Formula  Symmetry  Case  Functional  Remark  Result
Ag4SiSe4  Cm  (010) surface, 8.8 Å film  HSE06  -  calculated smallest direct gap 1.121 eV
melilite-type Y₂Be₂SiO₇  -  (100) slab, 7.3 Å slab  SevenNet-0 (machine-learned potential)  -  surface energy 1.12 J/m2
In₂CuPd₉  P4/mmm  neutral palladium vacancy defect (site 1 of 4), calculated in a cell of 24 atoms  r2SCAN  -  density of states within about 0.4 eV of the Fermi level 0.727 states/eV per atom
Sn₂S₃Te  C2/m  nanosheet, 2 layers thick  rev-vdW-DF2  -  calculated smallest direct gap 0.666 eV
Mg2Rh3In  P4/mmm  -  rev-vdW-DF2  -  density of states within about 0.2 eV of the Fermi level 0.443 states/eV per atom
PbSnSSe  R3m  -  r²SCAN+rVV10  doubtful: the gap is so narrow that the bands may be crossed or inverted  calculated band gap 0.12 eV
KIrS2  R3m  Se substituting for S (site 1 of 2), 1 in 14  SG4  -  substitution energy 0.33 eV
Mo₅Sc  Cmmm  (010) slab, 9.6 Å slab  HISS  -  work function 3.87 eV
Au₄Nb  I4/mmm  (001) slab, 10.2 Å slab  PBEsol+DMFT  -  calculated band gap 0.00 eV
CaAl2Si2-type Mg₂BaAs₂  -  (112̄0) slab, 13.4 Å slab  HSE12s+SOC  -  calculated smallest direct gap 1.863 eV
Sb₂TeSeBr₂  Pm  -  HSE06+D3  -  volume 32.0 Å³/atom
silver thioarsenate  Pmn2₁  -  r²SCAN+rVV10  -  calculated gap between filled and empty levels 0.948 eV